Within PET-OMat-S (machine-learned potential), Sr3V2O6 [I4/mmm] is found to have a shear modulus (Hill average) of 34.08 GPa, a Young's modulus (Hill average) of 92.28 GPa, an elastic constant C11 of 143.3 GPa, an elastic constant C12 of 130.9 GPa, an elastic constant C13 of 55.43 GPa and an elastic constant C33 of 181.0 GPa.
Within HISS, ZrNbAs [I4/mmm] (+1.6% biaxial strain in the (001) plane, other dimensions held) (remark: without LO-TO splitting) is found to have a highest zone-center phonon of 283 cm-1.
Within r2SCAN+SOC, AuSrBa2 [P4/mmm, no. 123] is found to have a calculated band gap of 0.00 eV.
Within HSE06, TaTiCN [Pmm2] (remark: doubtful: it includes the strain energy of another functional's geometry) is found to have a formation energy of -0.75 eV/atom.
SnIn2ZnN4 [I-42m, no. 121] was studied in LDA, where its elastic constant C44 equals 87.08 GPa, its Poisson's ratio (Hill average) equals 0.326, its longitudinal speed of sound in a polycrystal equals 5.669 km/s, its transverse speed of sound in a polycrystal equals 2.881 km/s and its elastic Debye temperature equals 396.3 K.
ordered Mg0.5Cd0.5Se [P-4m2, no. 115] ((100) plane strained biaxially by +1.5%) was studied in PBEsol, where its energy relative to the unstrained cell equals 2.845 meV/atom and its mean in-plane stress, positive in tension equals 1.125 GPa.
MgO [P42/mnm, no. 136] was studied in MACE-MPA-0 (machine-learned potential), where its formation energy equals -2.74 eV/atom. Measurements on MgO (Fm-3m) find a formation enthalpy of -601.6 kJ/mol, or -3.118 eV/atom.
Rh7Ti [Fm-3m, no. 225] was studied in HSEsol, where its lowest optical phonon at the zone centre (negative if imaginary) equals 129.4 cm⁻¹.
Within r2SCAN+D3(BJ), AsOF [Pna21] (+1% uniaxial strain along [001]) is found to have a lowest optical phonon at the zone centre (negative if imaginary) of 52.20 cm⁻¹.
Within PBEsol, CuAl [P6/mmm, no. 191] (+2.4% strain along [1-100], no Poisson relaxation) is found to have a lowest optical phonon at the zone centre (negative if imaginary) of 83.55 cm⁻¹.
Within r2SCAN, Al2NP [Pmn21, no. 31] (remark: without LO-TO splitting) is found to have a highest zone-center phonon of 641 cm-1.
Within PBEsol, Zn3CdBe2Te6 [P3m1, no. 156] is found to have an electron effective mass of 0.12 m_e.
Within HSE06+D3, γ′-GaSe ((0001) plane strained biaxially by -3%) is found to have a calculated band gap of 2.35 eV. When unstrained GaSe (phase not stated) is measured, the band gap is 2.05 eV (298 K).
LiKTe [P4/nmm, no. 129] was studied in GW (G0W0 from PBE), where its calculated smallest direct gap equals 3.872 eV.
Rb2LaBiTeS3 [Pm] was studied in PET-OMAD-S (machine-learned potential), where its transverse speed of sound in a polycrystal equals 1.839 km/s and its elastic Debye temperature equals 193.1 K.
Cu3Au-type Ni3Mn ((001) plane strained biaxially by +1.6%) was studied in PBEsol, where its density of states within about 0.2 eV of the Fermi level equals 1.127 states/eV per atom, its mean Fermi velocity equals 2.398 10⁵ m/s, its spin polarisation near the Fermi level equals 12.10 %, its largest spin moment on one atom equals 3.093 μB, its energy relative to the unstrained cell equals 4.222 meV/atom and its mean in-plane stress, positive in tension equals 3.882 GPa. In experiments on unstrained Ni3Mn (Pm-3m), the ordered moment is 3.2 μB (for Mn, ordered alloy).
AlCuTi [Imma, no. 74] was studied in r2SCAN, where its calculated band gap equals 0.00 eV.
Within HSE06, Au2RuAg [I-4m2, no. 119] is found to have a volume of 16.9 Å³/atom.
AgAuBr6 [R-3, no. 148] was studied in BEEF-vdW, where its lowest optical phonon at the zone centre (negative if imaginary) equals 43.20 cm⁻¹.
Bi2O2Se [I4/mmm, no. 139] (at 10 GPa) was studied in PET-OMAD-S (machine-learned potential), where its shear modulus (Hill average) equals 64.11 GPa, its Young's modulus (Hill average) equals 165.2 GPa, its elastic constant C11 equals 252.2 GPa, its elastic constant C12 equals 105.7 GPa, its elastic constant C13 equals 51.47 GPa and its elastic constant C33 equals 253.1 GPa. Experimentally, Bi2O2Se (I4/mmm) at ambient pressure has a Young's modulus of 59.9 GPa.
Within DD-RSH-CAM, PtSr2Se [P4/mmm, no. 123] is found to have a calculated band gap of 1.95 eV.
Within B1WC, NbRb3SeTe3 [R3m, no. 160] ((0001) plane strained biaxially by -1.2%) is found to have a calculated smallest direct gap of 2.046 eV.
Within LDA, WHf3C4 [Pm-3m, no. 221] is found to have a density of states within about 0.2 eV of the Fermi level of 0.292 states/eV per atom.
BeF2 [I-42d, no. 122] was studied in HSE06 (remark: doubtful: two programs disagree under PBEsol), where its mean distance to the nearest neighbour equals 1.547 Å and its mean distance from F to its 2 nearest neighbours equals 1.547 Å.